Calculated properties

PBEsol ΔSCF on r²SCAN+rVV10 geometries predicts that a C atom (bonded to H and 2 C, and to Ru of the surface; C-C 1.44 to 1.45 Å, C-surface Ru 2.40 Å) of intact adsorbed CpH on 0.25 ML O(hcp)/Ru(0001)-(2×2) (coverage = 0.99/nm2) (remark: not checked against measurements; a bond of the surface opens) has a core-level C 1s binding-energy shift (relative to C bonded to H and 2 C in gaseous CpH, 1.35 and 1.46 Å from its heavy neighbours, after adding the adsorbate-free surface's work function) of -0.69 eV.

r²SCAN ΔSCF on r²SCAN+rVV10 geometries predicts that a C atom (bonded to 3 F and I) of intact adsorbed CF3I on bare (111)-oriented copper surface (coverage = 1.14/nm2) (remark: not checked against measurements) has a core-level C 1s binding-energy shift (relative to C bonded to 3 F and I in gaseous CF3I, after adding the adsorbate-free surface's work function) of -4.67 eV, an initial-state part of the C 1s shift (relative to C bonded to 3 F and I in gaseous CF3I, after adding the adsorbate-free surface's work function) of -0.37 eV and a final-state (screening) part of the C 1s shift (relative to C bonded to 3 F and I in gaseous CF3I, after adding the adsorbate-free surface's work function) of -4.30 eV.

r²SCAN ΔSCF on r²SCAN+rVV10 geometries predicts that a C atom (bonded to 3 H and N; C-N 1.44 Å; one of 6 alike) of intact adsorbed Zr(NMe2)4 on F/Si(100)-(2×1) (1 ML, one F per dimer atom) (coverage = 0.85/nm2) (remark: not checked against measurements; at best metastable, as a reacted form is lower) has a core-level C 1s binding-energy shift (relative to C bonded to 3 H and N in gaseous Zr(NMe2)4, a mean over 8 such atoms) of 0.63 eV, an initial-state part of the C 1s shift (relative to C bonded to 3 H and N in gaseous Zr(NMe2)4, a mean over 8 such atoms) of 1.48 eV and a final-state (screening) part of the C 1s shift (relative to C bonded to 3 H and N in gaseous Zr(NMe2)4, a mean over 8 such atoms) of -0.85 eV.

r²SCAN ΔSCF predicts that C on Al's site next to Y on Al's site in α-Al2O3 (R-3c) (charge -1, atom: C with 3 O at 1.47 to 1.52 Å and 1 Al at 2.07 Å, part of the defect) (remark: such values missed their lab check; less sure, as charge may have moved towards the hole) has a core-level C 1s binding-energy shift (relative to C on Al's site at charge +1) of -4.64 eV and a final-state (screening) part of the C 1s shift (relative to C on Al's site at charge +1) of 0.01 eV.

PBEsol ΔSCF on r²SCAN+rVV10 geometries predicts that a C atom (in C5H7O2; bonded to O and 2 C; one of 2 alike) of reacted acetylacetone (enol) (split into C5H7O2 (on Hf) and H (on O)) on hydroxyl-covered monoclinic HfO₂(1̄11) with OH densities of 2.3 nm⁻² (terminal) and 2.3 nm⁻² (bridging) (coverage = 0.76/nm2) (remark: not checked against measurements; other products may be lower; less sure, as electrons probably drifted into a level that the hole pulls down) has a core-level C 1s binding-energy shift (relative to C bonded to O and 2 C in gaseous Hacac, C-O 1.25 Å, C-C 1.43 to 1.50 Å) of -0.68 eV.

PBEsol ΔSCF on r²SCAN+rVV10 geometries gives a C atom (in C8H12HfNO2; bonded to H, 2 C and Hf; one of 5 alike) of the adsorbed product of the step O-Hf(C5H5)(NMe2)2* + HCOOH → O-Hf(C5H5)(NMe2)(O2CH)* + HNMe2 (earlier: HfCp(NMe2)3 binds at O-H and loses NMe2 as HNMe2) on α-cristobalite SiO₂ (101) with silanol number α_OH = 4.9 nm⁻² (single silanols) (coverage = 0.61/nm2) (remark: not checked against measurements; the product may have lower forms) a core-level C 1s binding-energy shift (relative to C bonded to H, 2 C and Hf in gaseous HfCp(NMe2)3) of 0.34 eV.

RPBE ΔSCF on r²SCAN+rVV10 geometries predicts that a C atom (bonded to H and 2 C, and to Mo of the surface; C-C 1.43 to 1.46 Å, C-surface Mo 2.21 Å; one of 2 alike) of intact adsorbed benzaldehyde on bare (110)-oriented molybdenum surface (coverage = 0.89/nm2) (remark: not checked against measurements) has a core-level C 1s binding-energy shift (relative to C bonded to H and 2 C in gaseous benzaldehyde, C-C 1.38 to 1.39 Å, after adding the adsorbate-free surface's work function) of -2.18 eV.